DFT results

PdPtPI (P3m1, #156), on the lattice of PdPtAsI by LAK -> N(E) within ~0.2 eV of E<sub>F</sub> 0.717 states/eV per atom
TiTaSi2 (Pmm2) by DFT-PBEsol -> N(E) within ~0.2 eV of E<sub>F</sub> 0.553 states/eV per atom
SrCd<sub>2</sub>CO (P3m1, #156) by DFT-PBEsol -> N(E) within ~0.2 eV of E<sub>F</sub> 0.189 states/eV per atom
CuZrO<sub>3</sub> (R3, #146) by DFT-PBEsol (remark: not the ground state) -> N(E) within ~0.2 eV of E<sub>F</sub> 0.881 states/eV per atom, largest local spin magnetic moment μ<sub>spin</sub> 0.537 μ_B
TiTaNbMo3 (Cmm2) by PW91 -> N(E) within ~0.2 eV of E<sub>F</sub> 0.967 states/eV per atom
V<sub>2</sub>MoReS<sub>8</sub>, free-standing 2D crystal, +4.5% uniaxial strain in its plane, at right angles to a shortest lattice vector, other dimensions held by DFT-PBEsol -> N(E) within ~0.2 eV of E<sub>F</sub> 0.300 states/eV per atom
EuCd2Ag3 (Cmmm), on the lattice of EuAg3Au2 by LDA (VWN) (remark: doubtful) -> N(E) within ~0.2 eV of E<sub>F</sub> 0.805 states/eV per atom, DOS spin polarization near E<sub>F</sub> 45.12 %
TiCrP (P-62m, #189), at 15 GPa by rSCAN -> N(E) within ~0.2 eV of E<sub>F</sub> 0.452 states/eV per atom
GaBNAs (R3m, #160), at 2 GPa by DFT-r2SCAN -> N(E) within ~0.2 eV of E<sub>F</sub> 0.125 states/eV per atom
Ti<sub>2</sub>Nb<sub>2</sub>CN<sub>3</sub> (Pmmm, #47), +2% biaxial strain in the (100) plane, other dimensions held by RPBE (remark: doubtful: the k-mesh, or the interpolation on it, may be too coarse) -> N(E) within ~0.2 eV of E<sub>F</sub> 0.418 states/eV per atom
Zr<sub>2</sub>Al (I4/mcm, #140) by DFT-PBEsol -> N(E) within ~0.2 eV of E<sub>F</sub> 1.089 states/eV per atom
IrPtGe2 (Pmc21), -3.6% biaxial strain in the (010) plane, other dimensions held by DFT-r2SCAN -> N(E) within ~0.2 eV of E<sub>F</sub> 0.137 states/eV per atom
Sn<sub>2</sub>Si<sub>3</sub>C<sub>4</sub>Ge (R3m, #160) by DFT (LDA) -> N(E) within ~0.2 eV of E<sub>F</sub> 0.097 states/eV per atom
C15 LaIr<sub>2</sub> by DFT (LDA) (remark: doubtful) -> N(E) within ~0.2 eV of E<sub>F</sub> 0.556 states/eV per atom
Mn<sub>2</sub>Fe<sub>5</sub>Pt (Amm2, #38) by revPBE -> N(E) within ~0.2 eV of E<sub>F</sub> 1.058 states/eV per atom, DOS spin polarization near E<sub>F</sub> 29.94 %, largest local spin magnetic moment μ<sub>spin</sub> 2.494 μ_B
L12 NbRu3 (Pm-3m), at 10 GPa by rVV10 -> N(E) within ~0.2 eV of E<sub>F</sub> 1.129 states/eV per atom, Fermi-surface average of v<sub>F</sub> 4.837 10⁵ m/s
HfTiSi<sub>2</sub> (Pmn2<sub>1</sub>, #31), -2.25% biaxial strain in the (001) plane by DFT-PBE -> N(E) within ~0.2 eV of E<sub>F</sub> 0.290 states/eV per atom, strain energy E<sub>s</sub> 17.23 meV/atom, ⟨σ<sub>∥</sub>⟩ (tension positive) -7.810 GPa
Zr<sub>2</sub>Ag (I4/mmm, #139) by DFT-PBE -> N(E) within ~0.2 eV of E<sub>F</sub> 0.634 states/eV per atom, Fermi-surface average of v<sub>F</sub> 4.150 10⁵ m/s
TaMo2 (I4/mmm) by DFT-PBE -> N(E) within ~0.2 eV of E<sub>F</sub> 0.428 states/eV per atom, orientationally averaged unscreened plasma frequency 6.878 eV, ħω_p,ab 7.088 eV, ħω_p,c 6.435 eV, orientationally averaged ρλ figure of merit 9.149 10⁻¹⁶ Ω m², ab-plane ρ × λ 8.696 10⁻¹⁶ Ω m²
ZrGa3 (I4/mmm), on the lattice of TiGa3 by DFT (LDA) -> N(E) within ~0.2 eV of E<sub>F</sub> 0.274 states/eV per atom, Fermi-surface average of v<sub>F</sub> 7.273 10⁵ m/s
ReMoS<sub>2</sub>Te<sub>2</sub> (P3m1, #156) by SCAN -> N(E) within ~0.2 eV of E<sub>F</sub> 0.397 states/eV per atom
Mn2PCl (P3m1), spins ferromagnetic by revPBE -> N(E) within ~0.2 eV of E<sub>F</sub> 0.744 states/eV per atom, Fermi-surface average of v<sub>F</sub> 1.623 10⁵ m/s, DOS spin polarization near E<sub>F</sub> -56.81 %, largest local spin magnetic moment μ<sub>spin</sub> 3.646 μ_B
TaSi<sub>3</sub>C<sub>2</sub>Ge<sub>2</sub> (P3m1, #156) by SCAN -> N(E) within ~0.2 eV of E<sub>F</sub> 0.225 states/eV per atom
MnCoRh<sub>6</sub> (P4/mmm, #123), on the lattice of MnCoPt6 by revTPSS -> N(E) within ~0.2 eV of E<sub>F</sub> 1.377 states/eV per atom, DOS spin polarization near E<sub>F</sub> 15.33 %, largest local spin magnetic moment μ<sub>spin</sub> 3.738 μ_B